Calculated properties

| Formula | Space group | Case | Functional | Remark | Result |
|---|---|---|---|---|---|
| Nb2RhIrSn2 | Pm | - | r2SCAN | - | 5s orbital population per Sn atom (occupied states) 1.3; mean energy of the filled tin 5s states measured from the valence band edge -7.68 eV; 5p orbital population per Sn atom (occupied states) 2.9; mean energy of the filled tin 5p states measured from the valence band edge -2.69 eV |
| TlPbInBr6 | P-31c | - | r2SCAN + SOC | - | spin-orbit-induced spin splitting in the valence band 0.00 meV; VB spin-splitting coefficient α 0.00 eV Å; SOC-induced conduction-band spin splitting 0.00 meV; CB spin-splitting coefficient α 0.00 eV Å |
| TlZn3GaO6 | R3m | - | r2SCAN + SOC | - | spin-orbit-induced spin splitting in the valence band 0.00 meV; SOC-induced conduction-band spin splitting 0.00 meV |
| C14H6CuN7 | C2221 | - | r2SCAN+rVV10 | elastically unstable | C11 16.6 GPa; C12 8.8 GPa; C13 11.8 GPa; C22 11.9 GPa; C23 4.8 GPa; C33 18.1 GPa |
| BiNiCrO5 | P-1 | - | r2SCAN+U | - | bulk/shear modulus ratio 1.80; longitudinal acoustic velocity 4.36 km s⁻¹; sound velocity vT (shear mode) 2.47 km s⁻¹; mean acoustic wave velocity 2.74 km s⁻¹; Debye temp. 347 K; minimum lattice thermal conductivity 0.93 W/mK |
| Rb3SmTm2Te6 | C2/m | - | r2SCAN+rVV10 | - | electron effective mass m* 0.49 m0 |
| Ti2Ta2Ir | I4/mmm | - | r2SCAN | - | perceptual lightness L* 80; a* coordinate in CIELAB color space 1; b* coordinate in CIELAB colour space 6; chroma (C*ab) 6 |
| La2Ce3YN6 | C2/m | - | HSE06 | - | highest Ce on-site moment magnitude within atom-centered spheres 0.81 μ_B |
| La3Ni3Cu | Cmcm | - | r2SCAN | - | bulk modulus 74 GPa |
| MgPt3B | R-3m | - | r2SCAN | - | average Bader volume of Mg 6.0 Å3; average Bader volume of Pt 20.4 Å3; average Bader volume of B 6.0 Å3 |
| BaCo(SeO3)2 | C2/c | - | r2SCAN+U | - | Vzz(Ba) -8.92 ×10²¹ V/m²; asymmetry parameter of the electric field gradient at Ba 0.29; size of the Ba NMR quadrupolar coupling CQ 50.9 MHz; highest nuclear quadrupole resonance frequency of barium 25.8 MHz; Vzz(Co) -5.72 ×10²¹ V/m²; asymmetry parameter of the electric field gradient at Co 0.93 |
| CoRh4Pt | P4/mmm | - | r2SCAN | - | real part of the relative permittivity at 633 nm -27; imaginary part of the dielectric function at 633 nm 31 |
| KBaMnCl5 | C2/c | - | r2SCAN+U+rVV10 | - | Vzz(K) 2.16 ×10²¹ V/m²; asymmetry parameter of the electric field gradient at K 0.39; size of the K NMR quadrupolar coupling CQ 3.15 MHz; highest nuclear quadrupole resonance frequency of potassium 1.61 MHz; Vzz(Ba) -9.78 ×10²¹ V/m²; asymmetry parameter of the electric field gradient at Ba 0.66 |
| KNa2PuBr6 | R3 | - | r2SCAN+U | - | magnetic moment at the Pu site 4.82 μ_B |
| Sr3In2Al2 | C2/m | - | r2SCAN | - | Vzz(In) -14.7 ×10²¹ V/m²; asymmetry parameter of the electric field gradient at In 0.75; size of the In NMR quadrupolar coupling CQ 275 MHz; highest nuclear quadrupole resonance frequency of indium 43.6 MHz; Vzz(Al) 1.79 ×10²¹ V/m²; asymmetry parameter of the electric field gradient at Al 0.54 |
| Cs3K2PuF9 | P-3m1 | - | r2SCAN | - | dNN(Pu–F) 2.16 Å; dNN(K–F) 2.52 Å; dNN(Cs–F) 2.86 Å |
| K3Mg2PaS6 | C2/m | - | HSE06 | - | theoretical E_gap 3.42 eV |
| Sc3Pd2Ge4 | C2/m | - | r2SCAN | - | bulk modulus 111 GPa |
| C15H14Cl2CuN6O2 | P-1 | - | r2SCAN+rVV10 | - | ΔEf -0.02 eV atom⁻¹ |
| La3BeAlS7 | P6_3 | - | r2SCAN shifted to the HSE06 gap | - | direct absorption onset at α = 1 μm⁻¹ 3.37 eV; theoretical excess of the optical onset over the energy gap 0.36 eV; direct absorption onset at α = 10 μm⁻¹ 3.81 eV; direct optical absorption coefficient α at λ = 589 nm 0.00 per μm; maximum theoretical PV efficiency for a 0.5-micrometer-thick absorber (direct absorption only) 1.8 % |
| TbPd2Ge2 | I4/mmm | - | r2SCAN | - | intensity reflection coefficient at 450 nm 39 %; intensity reflection coefficient at 550 nm 44 %; intensity reflection coefficient at 633 nm 56 %; intensity reflection coefficient at 650 nm 57 % |
| CoCm2(SO4)2(TeO3)2 | P-1 | - | r2SCAN+U | - | dNN(S–O) 1.47 Å; dNN(Te–O) 1.88 Å; dNN(Co–O) 2.07 Å; shortest Cm–O bond length 2.35 Å |
| PdPt2Cu | Imma | - | r2SCAN | - | N(EF) with SOC 0.86 per eV per atom |
| Cd2MnSbO6 | C2/m | 121Sb Mössbauer spectrum | r2SCAN | - | Sb isomer shift relative to InSb 7.78 mm/s; electric quadrupole interaction parameter eQV_zz for antimony 5.25 mm/s; Vzz(Sb) -12.0 ×10²¹ V/m²; asymmetry parameter of the electric field gradient at Sb 0.05 |